Computed values

Task: estimate the r²SCAN result for trigonal Be2BaAs2 [#164].
Answer: net magnetic moment μ 0.00 μ_B/atom

Task: estimate the SCAN result for trigonal SnAu3Sc3Ge2 [#156].
Answer: mean atomic volume 20.5 Å3/atom

Q: What does AMSET without the carriers' screening of phonons (r2SCAN's bands fitted to HSE06's, with spin-orbit coupling) give for rhombohedral Ga2GeTe2 [#160] (temperature: 600, bands: hse06, carriers: electrons, doping: 19)?
A: The μe (AMSET, 600 K) is 217 cm2/V·s, the μe (AMSET, 600 K, second-best axis) is 226 cm2/V·s, the relative contribution of polar optical phonons to electron scattering in the pure crystal at 600 K is 82 %, the inverse electron lifetime due to polar phonons in the impurity-free crystal at 600 K is 26.0 per ps, the electron mobility at n = 10¹⁹ cm⁻³ and 600 K (AMSET) is 138 cm2/V·s and the σ (AMSET, ne = 10¹⁹ cm⁻³, T = 600 K) is 221 S/cm.

Q: What does r²SCAN give for the (112) surface of Cs8AlO4 [Ibam] (remark: perhaps lowered by a distortion)?
A: The surface energy per unit area is 0.08 J m⁻².

Q: What does PBE0 give for cubic TiAcLuRaO6 [#216]?
A: The theoretical smallest direct band-gap energy Eg,dir is 5.29 eV, the theoretical band gap including spin-orbit coupling is 5.17 eV, the mass per unit volume is 9.05 g/cc and the energy relative to the most stable decomposition products is 49 meV per atom.

Task: estimate the r²SCAN result for ScZr4C4O [I4/m].
Answer: ΔEf -1.46 eV/atom

Q: What does r2SCAN+rVV10 give for tetragonal Be4ZnTe5 [#119]?
A: The ΔEf is -0.46 eV/atom.

Task: estimate the r²SCAN result for tetragonal MgK2Sb [#129].
Answer: mean atomic volume 42.4 Å3/atom